Computed values

Within PBEsol, Zr3Ru2Ir [P4/mmm] is found to have a cell volume per atom of 17.1 Å³/atom.
Within RPA@r²SCAN, AlPd₃ [Pm3̄m] is found to have a ΔEf of -0.63 eV per atom.